{"formula": "Sr₂AsF", "sg": "R3̄m, rhombohedral", "xc": "hybrid DFT (HSE06)", "remark": "doubtful: the cell is unstable against strain in DFT", "C11 [GPa]": 55.12, "C12 [GPa]": 36.70, "C13 [GPa]": 19.54, "C33 [GPa]": 31.67, "C44 [GPa]": 14.88}
{"formula": "Sb₆MoO₁₂", "sg": "R3̄, rhombohedral", "xc": "PET-OMAD-S (machine-learned potential)", "C11 [GPa]": 14.54, "C12 [GPa]": 11.53, "C13 [GPa]": 17.99, "C33 [GPa]": 122.0, "C44 [GPa]": 18.83}
{"formula": "NiW", "sg": "Pm3̄m, cubic", "xc": "DFT (PBEsol)", "remark": "doubtful: the cell is unstable against strain in DFT", "C11 [GPa]": 146.4, "C12 [GPa]": 355.2, "C44 [GPa]": 90.29}
{"formula": "Mo6AlSi", "sg": "P4/mmm", "xc": "DFT (r2SCAN)", "remark": "doubtful: the cell is unstable against strain in DFT", "C11 [GPa]": 206.9, "C12 [GPa]": 291.1, "C13 [GPa]": 204.7, "C33 [GPa]": 291.9, "C44 [GPa]": 72.57}
{"formula": "Pb₂CdSeO₆", "sg": "Fm3̄m, cubic", "xc": "hybrid DFT (HSE06)", "remark": "doubtful: the cell is unstable against strain in DFT", "C11 [GPa]": 230.3, "C12 [GPa]": 95.28, "C44 [GPa]": -108.4}
{"formula": "In₃Al₂P₅", "sg": "P4/mmm, tetragonal", "xc": "GFN1-xTB (tight binding)", "C11 [GPa]": 119.8, "C12 [GPa]": 55.50, "C13 [GPa]": 10.30, "C33 [GPa]": 63.57, "C44 [GPa]": -12.97}
{"formula": "Ca2SnO4", "sg": "I4/mmm", "case": "at 16 GPa", "xc": "DFT (PBEsol)", "remark": "doubtful: two programs disagree under PBEsol", "C11 [GPa]": 371.1, "ν_VRH": 0.314, "aggregate compressional wave velocity V_P [km s⁻¹]": 7.861}
{"formula": "CaCu6As2", "sg": "P4/mmm", "xc": "SevenNet-0 (machine-learned potential)", "C11 [GPa]": 113.4, "C12 [GPa]": 17.08, "C13 [GPa]": 61.77, "C33 [GPa]": 78.45, "C44 [GPa]": -3.31}
{"formula": "AlIrNiGa", "sg": "F-43m", "xc": "PET-OMat-S (machine-learned potential)", "C11 [GPa]": 170.0, "C12 [GPa]": 187.7, "C44 [GPa]": 85.81}
{"formula": "CaZnSe₂", "sg": "I4̄2d, tetragonal", "xc": "DFT (r2SCAN)", "remark": "doubtful: the cell is unstable against strain in DFT", "C11 [GPa]": 107.0, "C12 [GPa]": 46.90, "C13 [GPa]": 35.67, "C33 [GPa]": 25.20, "C44 [GPa]": 16.09}
{"formula": "Hf₂CoMg", "sg": "F4̄3m, cubic", "xc": "PET-OMat-S (machine-learned potential)", "C11 [GPa]": 88.54, "C12 [GPa]": 93.25, "C44 [GPa]": -6.82}
{"formula": "SrPd4O8", "sg": "R-3m", "xc": "MACE-MPA-0 (machine-learned potential)", "C11 [GPa]": 118.7, "C12 [GPa]": 156.9, "C13 [GPa]": 59.26, "C33 [GPa]": 86.59, "C44 [GPa]": 5.90}
{"formula": "In₂Al₃NP₄", "sg": "R3m, rhombohedral", "xc": "PET-MAD-S 1.6 (machine-learned potential)", "C11 [GPa]": 68.27, "C12 [GPa]": 119.6, "C13 [GPa]": 47.18, "C33 [GPa]": 184.1, "C44 [GPa]": 30.33}
{"formula": "Ti₃MoIr₄", "sg": "R3̄m, rhombohedral", "xc": "MACE-MPA-0 (machine-learned potential)", "C11 [GPa]": 334.0, "C12 [GPa]": 232.3, "C13 [GPa]": 173.8, "C33 [GPa]": 336.6, "C44 [GPa]": -1.53}
{"formula": "Au₃Cu₂", "sg": "P3̄m1, trigonal", "xc": "EAM (force field)", "C11 [GPa]": 135.5, "C12 [GPa]": 135.7, "C13 [GPa]": 84.37, "C33 [GPa]": 188.9, "C44 [GPa]": 17.42}
{"formula": "ZrTe₃ (zirconium tritelluride)", "sg": "P4/nmm, tetragonal", "xc": "MACE-MPA-0 (machine-learned potential)", "C11 [GPa]": 69.09, "C12 [GPa]": 56.26, "C13 [GPa]": 7.33, "C33 [GPa]": 47.72, "C44 [GPa]": 0.10}
{"formula": "VSn", "sg": "P2₁3, cubic", "xc": "PET-OMat-S (machine-learned potential)", "C11 [GPa]": 162.5, "C12 [GPa]": 67.60, "C44 [GPa]": -0.75}
{"formula": "Ni₄Rh₅Zn", "sg": "P4/mmm, tetragonal", "xc": "MACE-MPA-0 (machine-learned potential)", "C11 [GPa]": 173.3, "C12 [GPa]": 215.3, "C13 [GPa]": 186.9, "C33 [GPa]": 233.8, "C44 [GPa]": 119.1}
{"formula": "TaTiSi", "sg": "P4/nmm, tetragonal", "xc": "DFT (PBEsol)", "remark": "doubtful: the cell is unstable against strain in DFT", "C11 [GPa]": 181.8, "C12 [GPa]": 220.5, "C13 [GPa]": 83.98, "C33 [GPa]": 360.0, "C44 [GPa]": 69.09}
{"formula": "CaGeS2O8", "sg": "R-3m", "xc": "MACE-MPA-0 (machine-learned potential)", "C11 [GPa]": 60.14, "C12 [GPa]": 27.07, "C13 [GPa]": 52.78, "C33 [GPa]": 160.7, "C44 [GPa]": -76.87}
{"formula": "MgCu₂F₆", "sg": "P3̄1m, trigonal", "xc": "CHGNet 0.3.0 (machine-learned potential)", "remark": "doubtful: the cell is unstable against strain in DFT", "C11 [GPa]": 88.91, "C12 [GPa]": 94.43, "C13 [GPa]": 66.65, "C33 [GPa]": 99.76, "C44 [GPa]": 16.63}
{"formula": "Ni₅FeCo₄", "sg": "P4/mmm, tetragonal", "xc": "DFT (PBEsol)", "remark": "doubtful: the cell is unstable against strain in DFT", "C11 [GPa]": 163.5, "C12 [GPa]": 304.0, "C13 [GPa]": 173.9, "C33 [GPa]": 371.8, "C44 [GPa]": 124.5}
{"formula": "SrPtO3", "sg": "P63/mmc", "xc": "DFT (PBEsol)", "remark": "doubtful: the cell is unstable against strain in DFT", "C11 [GPa]": 151.6, "C12 [GPa]": 57.01, "C13 [GPa]": 45.26, "C33 [GPa]": 233.8, "C44 [GPa]": -32.82}
{"formula": "BaLaN", "sg": "P4/nmm, tetragonal", "xc": "MACE-MPA-0 (machine-learned potential)", "C11 [GPa]": 40.72, "C12 [GPa]": 59.09, "C13 [GPa]": 9.94, "C33 [GPa]": 14.33, "C44 [GPa]": 11.49}